DFT results

## rhombohedral Al2S3 (aluminium sulphide) [R-3, no. 148], silicon substituting for aluminum (site 2 of 3), 1 in 16
SevenNet-0 (machine-learned potential) results
substitution energy: 1.93 eV

## rhombohedral Co8Ge5Si3 [R3, no. 146], palladium substituting for cobalt (site 4 of 4), 1 in 16
PBEsol results
substitution energy: 0.34 eV

## epsilon-Fe2N-type tungsten semicarbide, molybdenum substituting for tungsten, 1 in 18
r2SCAN+rVV10 results
substitution energy: -0.24 eV

## beta1-Cu3Al [Fm-3m, no. 225], manganese substituting for aluminum, 1 in 8
r²SCAN results
remark: doubtful
substitution energy: 0.79 eV

## cubic Sc3SnO [Pm-3m, no. 221], carbon substituting for oxygen, 1 in 8
PBEsol results
substitution energy: 3.68 eV

## tetragonal Zr5Te4 [I4/m, no. 87], nitrogen substituting for tellurium, 1 in 12
MS1 results
remark: doubtful: it includes the strain energy of another functional's geometry
substitution energy: 0.72 eV

## monoclinic TaPd3 [P21/m, no. 11], nickel substituting for palladium (site 4 of 4), 1 in 24
PBEsol results
substitution energy: 0.39 eV

## stannite-type CZGS, bismuth substituting for copper, 1 in 10
MACE-MPA-0 (machine-learned potential) results
substitution energy: 2.14 eV